Formula; Space group; Theory; Electric field gradient Vzz at Ir [×10²¹ V/m²]; Iridium electric field gradient (EFG) asymmetry parameter; Unsigned quadrupole coupling constant (QCC) of Ir [MHz]; Highest ν_NQR(Ir) [MHz]
IrPS; P21/c; DFT-r2SCAN; 9.13; 0.32; 180; 91.5